DFT results

formula, system, method, remark, C_Q (e²qQ/h) of ⁷¹Ga [MHz], asymmetry η_Q of the quadrupole coupling tensor
non-crystalline InGaZnO4, "Ga atom (bonded to 4 O; 3.34 Å from the defect) at an O vacancy holding one H (charge -1; as H on metal; the missing O was bonded to 1 In, 1 Ga and 2 Zn; nearest metals Ga at 2.0 Å, In at 2.1 Å, Zn at 2.3 Å, Zn at 2.4 Å and In at 3.6 Å)", r2SCAN meta-GGA, "such values missed their lab check; a learned potential made the glass; it may ionize in a larger cell; metals trap two of the electrons, and in HSE06 such forms are almost never as stable as charge +1", -17.2, 0.52
a-InGaZnO (In:Ga:Zn = 2:3:1), "Ga atom (bonded to 5 O at 1.80 to 2.16 Å), defect-free, quenched sample 1", r2SCAN meta-GGA, such values missed their lab check; a learned potential made the glass, -12.2, 0.33